Simulation summary

Within hybrid DFT (HSE06), Zr substituting for Ta (16-fold site) in Ta (P63/mmc) (1 in 36) is found to have a substitution energy of 0.27 eV.
Within DFT (r2SCAN), Si substituting for P in Ba4Au2AsP (P2/m) (1 in 4) is found to have a substitution energy of 2.77 eV.
Within HSE06+D3(BJ), Sb substituting for Hg in HHgOF (P212121) (1 in 8) is found to have a substitution energy of -0.77 eV.
The As_Te defect in stannite-type Cu₂CdGeTe₄ (substitution level 1/16) was studied in DFT (r2SCAN), where its substitution energy equals 0.61 eV.
The Cd_Ga defect in La₂Ag₃GaAl₄ (No. 115) (substitution level 1/4) was studied in PET-MAD-S 1.6 (machine-learned potential), where its substitution energy equals 0.56 eV.
Within hybrid DFT (HSE06), the P_C defect in gamma-molybdenum monocarbide (No. 187) (substitution level 1/18) is found to have a substitution energy of 0.39 eV.
Within DFT (r2SCAN), the Hg_In defect in TiAl3-type Pd₃In (No. 139) (substitution level 1/8) is found to have a substitution energy of 1.24 eV.
Within DFT (PBEsol), the O_C defect in SrHfB₂C₂ (No. 164) (substitution level 1/8) is found to have a substitution energy of -0.36 eV.
Within DFT (PBEsol), the Cd_Tl defect in CrVO4-type thallic phosphate (substitution level 1/6) is found to have a substitution energy of 0.18 eV.
Within r²SCAN+rVV10, Hg substituting for Al (site 2 of 2) in CaAl2O4 (P21/m) (1 in 16) is found to have a substitution energy of 11.17 eV.
Within r²SCAN+SOC, the W_Pd defect (4-fold site) in dipalladium silicide (No. 157) (substitution level 1/18) is found to have a substitution energy of 3.10 eV.
The Cd_Zn defect in ZnMn₃O₇ (No. 148) (substitution level 1/4) was studied in vdW-DF-cx (remark: not the ground state; doubtful: it includes the strain energy of another functional's geometry), where its substitution energy equals 1.06 eV.
The Ti_Sc defect in ScCu₂Si₂ (No. 139) (substitution level 1/5) was studied in DFT (r2SCAN), where its substitution energy equals 1.27 eV.
Within MACE-MPA-0 (machine-learned potential), Cu substituting for Ag in Mg3Ag2Ga9 (C2/m) (1 in 4) is found to have a substitution energy of -0.21 eV.
Within MACE-MPA-0 (machine-learned potential), the Pd_Y defect (15-fold site) in Mn5Si3-type Y₅Si₃ (substitution level 1/20) is found to have a substitution energy of 1.03 eV.
Vanadium replacing Al in aluminium nitride (substitution level 1/36) was studied in DFT (PBEsol), where its substitution energy equals 2.62 eV.
Within DFT (r2SCAN), Ga substituting for Cd (site 1 of 2) in MgCd3Te4 (Pmm2) (1 in 12) is found to have a substitution energy of 1.24 eV.
Within PET-OMat-S (machine-learned potential), the Gd_Sc defect (8-fold site) in Sc₅Si₃ (No. 193) (substitution level 1/20) is found to have a substitution energy of 0.68 eV.
Within SevenNet-0 (machine-learned potential), the Br_Cl defect (site 2 of 2) in Ti₂HgCl₄ (No. 2) (substitution level 1/16) (remark: doubtful: it includes the strain energy of another functional's geometry) is found to have a substitution energy of 0.55 eV.
Within DFT (PBEsol), the Mn_Mo defect (4-fold site) in MoRuCoSi₃ (No. 160) (substitution level 1/6) is found to have a substitution energy of -0.16 eV.
The Zn_Ag defect in AgCu₄AuSn₂ (No. 38) (substitution level 1/4) was studied in optPBE-vdW (remark: doubtful: it includes the strain energy of another functional's geometry), where its substitution energy equals -0.12 eV.
The Ga_In defect (site 7 of 7) in In₇NP₃As₃ (No. 44) (substitution level 1/14) was studied in r²SCAN+D3(BJ) (remark: doubtful: it includes the strain energy of another functional's geometry), where its substitution energy equals -0.20 eV.
Within DFT (PBEsol), the Ni_Pt defect in Ta₅VPt₂ (No. 115) (substitution level 1/8) is found to have a substitution energy of 1.35 eV.
Within DFT (r2SCAN), the P_S defect (next to 2 Hf and 1 V) in Hf₂ZrVS₈ (No. 10) (substitution level 1/16) (remark: doubtful: it includes the strain energy of another functional's geometry) is found to have a substitution energy of 1.94 eV.
The Ru_Sn defect in fluorite-type PtSn₂ (substitution level 1/16) was studied in TM (remark: doubtful: it includes the strain energy of another functional's geometry), where its substitution energy equals 1.97 eV.
Within hybrid DFT (HSE06), the Cu_Zn defect in La₅Zn₂Sn (No. 140) (substitution level 1/8) is found to have a substitution energy of 0.35 eV.
The As_Te defect (site 5 of 5) in Zr₄SnSe₅Te₅ (No. 156) (substitution level 1/15) was studied in HSE06+D3(BJ), where its substitution energy equals 1.42 eV.
Ta substituting for Y in B2 YIn (Pm-3m) (1 in 16) was studied in hybrid DFT (HSE06) (remark: doubtful: it includes the strain energy of another functional's geometry), where its substitution energy equals 3.12 eV.
Within DFT (r2SCAN), Te substituting for In in wolframite-type InVO4 (P2/c) (1 in 4) is found to have a substitution energy of 2.67 eV.
The As_O defect (next to 2 Ge and 1 Pd) in a sheet of Pd₂GeO₆ (substitution level 1/30) was studied in DFT (r2SCAN), where its substitution energy equals 3.48 eV.
The Mn_Ni defect in PtNiCu₂ (No. 139) (substitution level 1/8) was studied in DFT (PBEsol), where its substitution energy equals -0.47 eV.
Within DFT (r2SCAN), Ca substituting for Mg (10-fold site) in Mg5YPt (Cmcm) (1 in 30) is found to have a substitution energy of 0.13 eV.